C(CCH)CHCH(O)CHCH ring adsorbed on Ru(10-11) by r²SCAN+rVV10//rev-vdW-DF2 (remark: the same calculation in rev-vdW-DF2 missed its lab check) → formation energy E<sub>f</sub> with respect to gaseous CH<sub>4</sub>, H<sub>2</sub>O and H<sub>2</sub> 6.60 eV
nitrogen-on-oxygen substitutional defect in amorphous indium-gallium-zinc oxide (In:Ga:Zn molar ratio of 4:2:3), on the oxygen site formerly bound to gallium at 1.82 Å, zinc at 1.97 and 2.02 Å and indium at 2.26 Å, Fermi energy at the conduction band edge, with respect to ½N<sub>2</sub> and ½O<sub>2</sub> by HSE (remark: a learned potential made the glass; not checked against measurements, and a related check on crystals missed; one site in one model) → E<sub>form</sub>, charge state +1 5.95 eV, E<sub>form</sub>, charge state -1 4.14 eV
Mo(PF3)3 adsorbed on Mo(110) by RPBE//rev-vdW-DF2 (remark: the same calculation in rev-vdW-DF2 missed its lab check) → ΔE<sub>form</sub> (ref. Mo(s), HF(g), PH<sub>3</sub>(g), H<sub>2</sub>(g)) -4.38 eV
an interstitial O2 molecule in amorphous Ga-Zn oxide (Ga:Zn = 2:1), at a site beside a void where it rests at charge 0 as a triplet O2 molecule, with O bonded to no metal, and O bonded to no metal, Fermi level at the conduction band minimum, against O2 gas by HSE06 (relaxed in HSE06) (remark: a learned potential made the glass; not checked against measurements, and a related check on crystals missed; without dispersion; one site in one model) → E<sub>form</sub>, charge state 0 0.20 eV, E<sub>form</sub>, charge state -1 -0.68 eV, E<sub>form</sub>, charge state -2 -1.15 eV
fluorine-on-oxygen substitutional defect in amorphous indium-gallium-zinc oxide (In:Ga:Zn molar ratio of 1:3:6), O position with first-shell Ga at 1.82, 1.83 Å and Zn at 1.98 Å in the undefected host, E<sub>F</sub> at the CB minimum, (1/2)F<sub>2</sub> and (1/2)O<sub>2</sub> as energy references by r²SCAN (remark: a learned potential made the glass; not checked against measurements; one site in one model; the ion has left its site, so it's more like an interstitial near a neutral vacancy) → E<sub>form</sub>, charge state -1 0.55 eV
O-O dimer formed by self-trapped holes (peroxide, defect charge +2) in an amorphous oxide with cation ratio In:Ga:Zn = 5:1:3, on atoms within a few Å of an O site at the top of the valence band, originally bonded to Zn at 1.90 Å, Zn at 1.94 Å, Zn at 1.95 Å, In at 2.64 Å, Fermi level at the conduction band minimum, against the perfect film by HISS (remark: a learned potential made the glass; not checked against measurements, and a related check on crystals missed; one site in one model) → E<sub>form</sub>, charge state +2 3.09 eV
AlH(EtCp) adsorbed on Al/Ni-terminated NiAl(110) by r²SCAN+rVV10//rev-vdW-DF2 (remark: the same calculation in rev-vdW-DF2 missed its lab check; some starts fell apart, so it may be short-lived) → energy of formation from Al(s), CH<sub>4</sub>(g) and H<sub>2</sub>(g) 6.31 eV
adsorbed CH<sub>3</sub>C(CH<sub>2</sub>)N on Si-terminated TaSi<sub>2</sub>(10-12) by r²SCAN+rVV10//rev-vdW-DF2 (remark: the same calculation in rev-vdW-DF2 missed its lab check; the surface itself rearranges) → formation energy E<sub>f</sub> with respect to gaseous CH<sub>4</sub>, NH<sub>3</sub> and H<sub>2</sub> 2.04 eV
interstitial O in amorphous In-Ga-O with an In/Ga atomic ratio of 1/1, at a site where it rests at charge 0 as a peroxide ion, with O bonded to In at 2.24 Å, In at 2.39 Å, In at 2.63 Å, and O bonded to In at 2.13 Å, In at 2.17 Å, Ga at 2.34 Å, Fermi level at the conduction band minimum, against ½O2 by HSE06 (relaxed in HSE06) (remark: a learned potential made the glass; not checked against measurements, and a related check on crystals missed; one site in one model) → E<sub>form</sub>, charge state 0 1.06 eV, E<sub>form</sub>, charge state -2 -1.20 eV
Ti(NH<sub>3</sub>)Br adsorbed on TiN(100) exposing both N and Ti atoms by r²SCAN+rVV10//rev-vdW-DF2 (remark: the same calculation in rev-vdW-DF2 missed its lab check) → ΔE<sub>form</sub> (ref. Ti(s), HBr(g), NH<sub>3</sub>(g), H<sub>2</sub>(g)) -2.19 eV
Cu(CF<sub>3</sub>C(O)CC(CF<sub>3</sub>)O)(ads) on Cu(111) by optB88-vdW//rev-vdW-DF2 (remark: the same calculation in rev-vdW-DF2 missed its lab check) → ΔE<sub>f</sub> (vs. Cu(s), H<sub>2</sub>O(g), CH<sub>4</sub>(g), HF(g), H<sub>2</sub>(g)) 10.17 eV
interstitial F in amorphous In-Zn-O with an In/Zn atomic ratio of 2/1, site occupied as fluoride at defect charge -1, In cations 2.13, 2.23 and 2.44 Å from F, electron chemical potential at the CBM, ½F<sub>2</sub> reference state by HISS (remark: a learned potential made the glass; not checked against measurements; one site in one model) → E<sub>form</sub>, charge state -1 -3.50 eV
an O vacancy near the interface of amorphous Al2O3 on amorphous InGaZn4O7, 5.2 Å into the amorphous Al2O3 from interface 1, at a site bonded to 3 Al, Fermi level at the VBM of amorphous InGaZn4O7, against O2 molecules by HSE (remark: one site in one model; not checked against measurements) → E<sub>form</sub>(q = 0) 6.45 eV
atomic O adsorbed on Rh(211) precovered with 1.7 (Cp) per nm², 1.78 nm² cell by RPBE//rev-vdW-DF2 (remark: the same calculation in rev-vdW-DF2 missed its lab check on clean surfaces; the search may have missed a lower arrangement of the layer) → E<sub>form</sub> using H<sub>2</sub>O gas and H<sub>2</sub> gas as references 0.29 eV
an O vacancy near the interface of amorphous HfO2 on amorphous InGaZn4O7, 6.7 Å into the amorphous InGaZn4O7 from interface 1, at a site bonded to 2 Ga + 1 Zn, Fermi level at the VBM of amorphous InGaZn4O7, against O2 molecules by HISS (remark: one site in one model; not converged with the cell's size; a lower structure may be missing; not checked against measurements) → E<sub>form</sub>(q = +2) -3.04 eV
SiHF on W(110) by rev-vdW-DF2 (remark: this method missed its lab check) → formation energy E<sub>f</sub> with respect to gaseous HF, SiH<sub>4</sub> and H<sub>2</sub> -3.06 eV